Computed values

formula  space group  method  result
CaPdAs$_{2}$  Cmcm, orthorhombic  DFT (r2SCAN)  electrons per atom (filled shells, Pd 4d) 9.2; band centre from the Fermi level (filled shells, Pd 4d) -3.69 eV; electrons per atom (filled shells, As 4s) 1.7; band centre from the Fermi level (filled shells, As 4s) -11.54 eV; electrons per atom (filled shells, As 4p) 3.8; band centre from the Fermi level (filled shells, As 4p) -3.66 eV
ZnVSi2O6  C2/c  r2SCAN+U  electrons per atom (filled shells, Zn 3d) 9.9; band centre from the valence band top (filled shells, Zn 3d) -7.13 eV; electrons per atom (filled shells, V 3d) 3.5; band centre from the valence band top (filled shells, V 3d) -0.79 eV; electrons per atom (filled shells, Si 3p) 0.9; band centre from the valence band top (filled shells, Si 3p) -7.58 eV
Mg2Ti7O15  P21/m  r2SCAN+U  electrons per atom (filled shells, Ti 3d) 2.0; band centre from the Fermi level (filled shells, Ti 3d) -5.94 eV; electrons per atom (filled shells, O 2p) 5.0; band centre from the Fermi level (filled shells, O 2p) -5.67 eV
Ce$_{3}$PuO$_{4}$Cl$_{4}$  P4mm, tetragonal  r2SCAN+U  electrons per atom (filled shells, Ce 5d) 1.2; band centre from the valence band top (filled shells, Ce 5d) -4.75 eV; electrons per atom (filled shells, Ce 4f) 1.2; band centre from the valence band top (filled shells, Ce 4f) -0.49 eV; electrons per atom (filled shells, Pu 6d) 1.2; band centre from the valence band top (filled shells, Pu 6d) -4.90 eV
ZrOSCl$_{6}$  P2$_{1}$/c, monoclinic  r2SCAN+rVV10  electrons per atom (filled shells, Zr 4d) 2.0; band centre from the valence band top (filled shells, Zr 4d) -2.12 eV; electrons per atom (filled shells, O 2p) 4.7; band centre from the valence band top (filled shells, O 2p) -4.21 eV; electrons per atom (filled shells, S 3p) 2.3; band centre from the valence band top (filled shells, S 3p) -5.50 eV
HfRu$_{6}$Al$_{5}$  Immm, orthorhombic  DFT (r2SCAN)  electrons per atom (filled shells, Hf 5d) 2.9; band centre from the Fermi level (filled shells, Hf 5d) -2.83 eV; electrons per atom (filled shells, Ru 4d) 7.5; band centre from the Fermi level (filled shells, Ru 4d) -2.09 eV; electrons per atom (filled shells, Al 3p) 2.0; band centre from the Fermi level (filled shells, Al 3p) -3.45 eV
Y$_{2}$Mg$_{3}$Cu  R-3m, rhombohedral  DFT (r2SCAN)  electrons per atom (filled shells, Y 4d) 2.4; band centre from the Fermi level (filled shells, Y 4d) -1.29 eV; electrons per atom (filled shells, Cu 3d) 9.8; band centre from the Fermi level (filled shells, Cu 3d) -2.74 eV
Na2ZnH4  Pnma  DFT (r2SCAN)  electrons per atom (filled shells, Zn 3d) 10; band centre from the valence band top (filled shells, Zn 3d) -5.32 eV; electrons per atom (filled shells, H 1s) 1.6; band centre from the valence band top (filled shells, H 1s) -1.88 eV
C$_{4}$H$_{4}$ON$_{2}$S  P-1, triclinic  r2SCAN+rVV10  electrons per atom (filled shells, C 2p) 2.4; band centre from the valence band top (filled shells, C 2p) -5.68 eV; electrons per atom (filled shells, H 1s) 0.6; band centre from the valence band top (filled shells, H 1s) -6.91 eV; electrons per atom (filled shells, O 2p) 4.6; band centre from the valence band top (filled shells, O 2p) -3.27 eV
Pr2Rh3Si  R-3m  DFT (r2SCAN)  electrons per atom (filled shells, Pr 5d) 2.2; band centre from the Fermi level (filled shells, Pr 5d) -2.81 eV; electrons per atom (filled shells, Rh 4d) 8.4; band centre from the Fermi level (filled shells, Rh 4d) -2.61 eV; electrons per atom (filled shells, Si 3p) 2.8; band centre from the Fermi level (filled shells, Si 3p) -3.56 eV
K3Yb(PO4)2  C2/m  DFT (r2SCAN)  electrons per atom (filled shells, P 3p) 1.1; band centre from the valence band top (filled shells, P 3p) -4.94 eV; electrons per atom (filled shells, O 2p) 5.1; band centre from the valence band top (filled shells, O 2p) -2.63 eV
Hf10C9  C2/c  DFT (r2SCAN)  electrons per atom (filled shells, Hf 5d) 2.8; electrons per atom (filled shells, C 2p) 3.4; band centre from the Fermi level (filled shells, C 2p) -3.09 eV
SrCu$_{2}$Al$_{5}$  Immm, orthorhombic  DFT (r2SCAN)  electrons per atom (filled shells, Cu 3d) 9.7; band centre from the Fermi level (filled shells, Cu 3d) -4.19 eV; electrons per atom (filled shells, Al 3p) 2.4; band centre from the Fermi level (filled shells, Al 3p) -3.53 eV
Si$_{2}$NCl$_{5}$  P2$_{1}$/c, monoclinic  r2SCAN+rVV10  electrons per atom (filled shells, Si 3p) 1.1; band centre from the valence band top (filled shells, Si 3p) -3.84 eV; electrons per atom (filled shells, N 2p) 4.6; band centre from the valence band top (filled shells, N 2p) -3.17 eV; electrons per atom (filled shells, Cl 3p) 5.3; band centre from the valence band top (filled shells, Cl 3p) -1.89 eV
BaMnF$_{6}$  R-3m, rhombohedral  r2SCAN+U  electrons per atom (filled shells, Ba 5p) 6.0; band centre from the valence band top (filled shells, Ba 5p) -8.62 eV; electrons per atom (filled shells, Mn 3d) 4.6; band centre from the valence band top (filled shells, Mn 3d) -3.38 eV; electrons per atom (filled shells, F 2p) 5.6; band centre from the valence band top (filled shells, F 2p) -1.90 eV
Ca$_{2}$Rh$_{2}$In$_{3}$Sn  Cm, monoclinic  DFT (r2SCAN)  electrons per atom (filled shells, Rh 4d) 8.6; band centre from the Fermi level (filled shells, Rh 4d) -2.12 eV; electrons per atom (filled shells, In 5s) 1.2; band centre from the Fermi level (filled shells, In 5s) -5.74 eV; electrons per atom (filled shells, In 5p) 2.3; band centre from the Fermi level (filled shells, In 5p) -2.69 eV